Hg$_2$SbBr (Pmma, #51)
functional: r2SCAN+rVV10
magnitude of C$_Q$(Br): 133 MHz
highest Br NQR frequency: 66.5 MHz